With PBEsol ΔSCF on r2SCAN+rVV10 geometries, we obtain for a C atom (in C3H9O3Ti; bonded to 3 H and O; one of 3 alike) of the adsorbed product of the step O-H* + Ti(OMe)4 → O-Ti(OMe)3* + MeOH on hydroxylated anatase TiO$_2$(001) surface (4.7 terminal OH/nm²) (adsorbate coverage of 0.78 per nm²) (remark: not checked against measurements; the real surface's full reconstruction is left out; the product may have lower forms) a core-level C 1s binding-energy shift (relative to C bonded to 3 H and O in gaseous Ti(OMe)4) of -0.28 eV. Calculations on a C atom (bonded to 3 H and B, and to Ni of the surface) of intact adsorbed BMe3 on bare NiSi(010), in the setting Pnma, whose b is the shortest axis (coverage 0.89 per nm²) with PBEsol ΔSCF on r2SCAN+rVV10 geometries (remark: not checked against measurements; the thin slab distorts; the surface is metastable, as it has a lower form) yield a core-level C 1s binding-energy shift (relative to C bonded to 3 H and B in gaseous BMe3, after adding the adsorbate-free surface's work function) of -1.11 eV. Calculations on a C atom (bonded to O and 2 C; one of 2 alike) of intact adsorbed acetylacetone (enol) on bare In$_{0.5}$Ga$_{0.5}$As(110) surface (adsorbate coverage of 0.69 per nm²) with HSE06 ΔSCF on r2SCAN+rVV10 geometries (remark: not checked against measurements; the alloy is an ordered stand-in; less sure, as electrons probably drifted into a level that the hole pulls down) yield a core-level C 1s binding-energy shift relative to C bonded to O and 2 C in gaseous Hacac, C-O 1.25 Å, C-C 1.43 to 1.50 Å of -0.94 eV. With r2SCAN ΔSCF on r2SCAN+rVV10 geometries, we obtain for a C atom (bonded to H and 2 C, and to 2 W of the surface; one of 3 alike) of intact adsorbed (benzene)(1,3-cyclohexadiene)ruthenium on pristine tungsten (110) substrate (adsorbate coverage of 0.88 per nm²) (remark: not checked against measurements; partly dissociated, with a bond stretched by over 18%) a core-level C 1s binding-energy shift (relative to C bonded to H, 2 C and Ru in gaseous Ru(C6H6)(chd), a weighted mean over 8 such atoms, after adding the adsorbate-free surface's work function) of -0.49 eV, an initial-state part of the C 1s shift (relative to C bonded to H, 2 C and Ru in gaseous Ru(C6H6)(chd), a weighted mean over 8 such atoms, after adding the adsorbate-free surface's work function) of 1.98 eV and a final-state (screening) part of the C 1s shift (relative to C bonded to H, 2 C and Ru in gaseous Ru(C6H6)(chd), a weighted mean over 8 such atoms, after adding the adsorbate-free surface's work function) of -2.47 eV. Calculations on a C atom (in C9H21O3Ti; bonded to H, O and 2 C; one of 3 alike) of the adsorbed product of the step Si-H* + Ti(OiPr)4 → Si-Ti(OiPr)3* + iPrOH on H/Si$_{0.5}$Ge$_{0.5}$(100)-(2×1) with two H per dimer, one on each atom (adsorbate coverage of 0.82 per nm²) with r2SCAN ΔSCF on r2SCAN+rVV10 geometries (remark: not checked against measurements; one random arrangement of the alloy; the product may have lower forms) yield a core-level C 1s binding-energy shift (relative to C bonded to H, O and 2 C in gaseous Ti(OiPr)4) of -0.40 eV, an initial-state part of the C 1s shift (relative to C bonded to H, O and 2 C in gaseous Ti(OiPr)4) of 0.84 eV and a final-state (screening) part of the C 1s shift (relative to C bonded to H, O and 2 C in gaseous Ti(OiPr)4) of -1.24 eV. With r2SCAN ΔSCF on r2SCAN+rVV10 geometries, we obtain for a C atom (bonded to 2 H and 2 C; one of 2 alike) of intact adsorbed (benzene)(1,3-cyclohexadiene)ruthenium on pristine cobalt (0001) substrate (adsorbate coverage of 1.19 per nm²) (remark: not checked against measurements; partly dissociated, with a bond stretched by over 18%; the hole is probably overscreened in this small cell; a charge-transfer final state, so the main line may lie higher) a core-level C 1s binding-energy shift (relative to C bonded to 2 H and 2 C in gaseous Ru(C6H6)(chd), after adding the adsorbate-free surface's work function) of 0.07 eV and a final-state (screening) part of the C 1s shift (relative to C bonded to 2 H and 2 C in gaseous Ru(C6H6)(chd), after adding the adsorbate-free surface's work function) of -1.74 eV. Calculations on a C atom (in C4H9O; bonded to 3 H and C; one of 3 alike) of reacted tBuOH (split into C4H9O (on Zr) and H (on O)) on bare monoclinic ZrO2(-111) (coverage 0.75 per nm²) with r2SCAN ΔSCF on r2SCAN+rVV10 geometries (remark: not checked against measurements; other products may be lower) yield a core-level C 1s binding-energy shift (relative to C bonded to 3 H and C in gaseous tBuOH) of -0.84 eV, an initial-state part of the C 1s shift (relative to C bonded to 3 H and C in gaseous tBuOH) of 0.24 eV and a final-state (screening) part of the C 1s shift (relative to C bonded to 3 H and C in gaseous tBuOH) of -1.08 eV. Calculations on a C atom (bonded to 2 C and N) of intact adsorbed aniline on fluorinated wurtzite ZnO(10$\bar{1}$0) (F coverage 11.9 nm⁻²) (adsorbate coverage of 0.75 per nm²) with r2SCAN ΔSCF on r2SCAN+rVV10 geometries (remark: not checked against measurements; the surface is metastable, as it has a lower form; a bond of the surface opens) yield a C 1s core-level shift relative to C bonded to N and 2 C in gas-phase aniline of 0.87 eV, an initial-state part of the C 1s shift (relative to C bonded to N and 2 C in gaseous aniline) of 1.85 eV and a final-state (screening) part of the C 1s shift (relative to C bonded to N and 2 C in gaseous aniline) of -0.98 eV. Calculations on a C atom (in C2H7NOSb; bonded to 3 H and N; C-N 1.46 Å) of the adsorbed product of the step O-Sb(NMe2)2* + H2O → O-Sb(NMe2)(OH)* + HNMe2 (earlier: Sb(NMe2)3 binds at O-H and loses NMe2 as HNMe2) on α-cristobalite SiO2(101) with 4.9 single silanols per nm² (coverage 0.61 per nm²) with PBEsol ΔSCF on r2SCAN+rVV10 geometries (remark: not checked against measurements; the product may have lower forms; less sure, as electrons probably drifted into a level that the hole pulls down) yield a core-level C 1s binding-energy shift (relative to C bonded to 3 H and N in gaseous Sb(NMe2)3) of 0.55 eV. With PBEsol ΔSCF on r2SCAN+rVV10 geometries, we obtain for a C atom (bonded to H, 2 C and Pt; one of 3 alike) of intact adsorbed Pt(MeCp)Me3 on Ir(111), with a quarter layer of O in fcc hollows (2×2) (coverage 0.98 per nm²) (remark: not checked against measurements) a core-level C 1s binding-energy shift (relative to C bonded to H, 2 C and Pt in gaseous Pt(MeCp)Me3, a mean over 3 such atoms, after adding the adsorbate-free surface's work function) of 0.09 eV. Calculations on a C atom (in C7H11NZr; bonded to H, 2 C and Zr; one of 5 alike) of the adsorbed product of the step O-H* + O-Zr(C5H5)(NMe2)2* → (O)2Zr(C5H5)(NMe2)* + HNMe2 (earlier: ZrCp(NMe2)3 binds at O-H and loses NMe2 as HNMe2) on amorphous InGaZnO$_4$ surface at a coverage of 6.9 OH per nm² (adsorbate coverage of 0.86 per nm²) with PBEsol ΔSCF on r2SCAN+rVV10 geometries (remark: not checked against measurements; one small patch, and a learned potential made the glass; the surface is metastable, as it has a lower form; the product may have lower forms) yield a C 1s core-level shift (CLS) vs. C bonded to H, 2 C and Zr in gas-phase ZrCp(NMe2)3 of 0.01 eV. Calculations on a C atom (in C2H5Zn; bonded to 3 H and C) of the adsorbed product of the step Ge-H* + ZnEt2 → Ge-ZnEt* + C2H6 on H/Ge(100)-(2×1) (1 ML, one H per dimer atom) (adsorbate coverage of 0.78 per nm²) with PBEsol ΔSCF on r2SCAN+rVV10 geometries (remark: not checked against measurements; the product may have lower forms) yield a shift in C 1s core-electron binding energy from that of C bonded to 3 H and C in gas-phase ZnEt2 of -1.16 eV. Calculations on a C atom (bonded to 2 H and 2 C; C-C 1.53 to 1.54 Å) of intact adsorbed BuPO3H2 on pristine molybdenum (110) substrate (adsorbate coverage of 0.65 per nm²) with r2SCAN ΔSCF on r2SCAN+rVV10 geometries (remark: not checked against measurements) yield a core-level C 1s binding-energy shift (relative to C bonded to 2 H and 2 C in gaseous BuPO3H2, 1.52 and 1.53 Å from its heavy neighbours, after adding the adsorbate-free surface's work function) of -0.31 eV, an initial-state part of the C 1s shift (relative to C bonded to 2 H and 2 C in gaseous BuPO3H2, 1.52 and 1.53 Å from its heavy neighbours, after adding the adsorbate-free surface's work function) of 1.23 eV and a final-state (screening) part of the C 1s shift (relative to C bonded to 2 H and 2 C in gaseous BuPO3H2, 1.52 and 1.53 Å from its heavy neighbours, after adding the adsorbate-free surface's work function) of -1.54 eV. With r2SCAN ΔSCF on r2SCAN+rVV10 geometries, we obtain for a C atom (bonded to H and 2 C; C-C 1.36 to 1.49 Å) of intact adsorbed aniline on bare Si(111), with adatoms and rest atoms (2×2) (coverage 0.65 per nm²) (remark: not checked against measurements; the real surface's full reconstruction is left out) a core-level C 1s binding-energy shift (relative to C bonded to H and 2 C in gaseous aniline, 1.39 and 1.40 Å from its heavy neighbours) of -1.51 eV, an initial-state part of the C 1s shift (relative to C bonded to H and 2 C in gaseous aniline, 1.39 and 1.40 Å from its heavy neighbours) of 0.56 eV and a final-state (screening) part of the C 1s shift (relative to C bonded to H and 2 C in gaseous aniline, 1.39 and 1.40 Å from its heavy neighbours) of -2.07 eV. Calculations on a C atom (bonded to 3 H and O; one of 4 alike) of intact adsorbed Ti(OMe)4 on amorphous HfO$_2$ surface at a coverage of 6.7 OH per nm² (adsorbate coverage of 0.84 per nm²) with PBEsol ΔSCF on r2SCAN+rVV10 geometries (remark: not checked against measurements; one small patch, and a learned potential made the glass; a bond of the surface opens) yield a core-level C 1s binding-energy shift (relative to C bonded to 3 H and O in gaseous Ti(OMe)4) of -1.40 eV. Calculations on a C atom (bonded to 3 H and Si; one of 3 alike) of intact adsorbed SiMe3Cl on bare GaN(10$\bar{1}$0) surface (adsorbate coverage of 1.01 per nm²) with HSE06 ΔSCF on r2SCAN+rVV10 geometries (remark: not checked against measurements; at best metastable, as a reacted form is lower) yield a C 1s core-level shift with respect to C bound to 3 H and Si in gaseous trimethylchlorosilane of -0.48 eV.